DFT results

Q: What does rVV10 give for a neutral H-site vacancy (site 1 of 2) in ZnP2O4H4 (space group Pmma, orthorhombic) (calculated in a cell of 44 atoms)?
A: The computed gap between filled and empty levels is 1.227 eV.